Simulation summary

Crystal  Symmetry  Functional  Result
rhombohedral ZrCo3B2  R-3m, rhombohedral  r2SCAN meta-GGA  intraband plasma frequency 3.16 eV; root-mean-square Fermi velocity 3.27 ×10⁵ m/s; ρ·λ 17.5 ×10⁻¹⁶ Ω m²; ωp,min 2.31 eV; Drude plasma energy (maximum over directions) 4.40 eV; resistivity scaling figure of merit ρλ for the best axis 9.37 ×10⁻¹⁶ Ω m²
monoclinic TiTa2Nb3  C2/m, monoclinic  r2SCAN meta-GGA  dip position in the reflection spectrum 560 nm; reflectance at the dip minimum 46 %
AgTiF5  Immm  r2SCAN meta-GGA  band-gap shift per unit pressure -99.8 meV/GPa; theoretical band gap volume deformation potential 4.59 eV; theoretical direct band gap deformation potential ∂Eg,dir/∂ln V 4.55 eV; K 45.9 GPa
tetragonal LaTa2Ge2  I4/mmm, tetragonal  r2SCAN meta-GGA  G-modulus 61.0 GPa; elastic modulus (E) 158 GPa; transverse contraction ratio 0.29; calculated density 10.4 g/cc; K 126 GPa; universal anisotropy index (5G_V/GR + KV/KR − 6) 3.8
tetragonal TiVMo4  P4/mmm, tetragonal  r2SCAN meta-GGA  average Bader volume per Ti atom 10.3 Å3; average Bader volume per V atom 11.0 Å3; average Bader volume per Mo atom 17.5 Å3
hexagonal Ta6FeGa2  P-62m, hexagonal  r2SCAN meta-GGA  Ta 5d projected DOS at the Fermi level (states/eV per Ta atom) 0.50; Fe 3d projected DOS at the Fermi level (states/eV per Fe atom) 0.65; Ga 4s projected DOS at the Fermi level (states/eV per Ga atom) 0.007; Ga 4p projected DOS at the Fermi level (states/eV per Ga atom) 0.090
Mn2PtN  Pmmn  r2SCAN meta-GGA  occupation n_3d per Mn atom 5.4; centroid of the occupied Mn 3d PDOS (EF = 0) -3.38 eV; occupation n_5d per Pt atom 9.1; centroid of the occupied Pt 5d PDOS (EF = 0) -3.27 eV; occupation n_2p per N atom 4.4; centroid of the occupied N 2p PDOS (EF = 0) -5.44 eV
WRh5  Cmmm  r2SCAN meta-GGA  reflectivity at 450 nm 70 %; reflectivity at 550 nm 72 %; reflectivity at 633 nm 72 %; reflectivity at 650 nm 72 %